Calculated properties

Within r2SCAN, the recoil ejection of SiCl(OH) from the surface of α-quartz SiO2(0001) with 9.7 geminal silanols per nm², then modified (OH replaced by Cl: 0.7 per nm²) (kick along the outward normal to the group SiCl(OH) as a whole, which has 2 Si-O bonds to the surface and whose Si lies 1.60 Å below the highest atom, 1.44 nm² cell at 0 K) is found to have an average Bader charge on the bonded O neighbours prior to recoil of -1.62 e.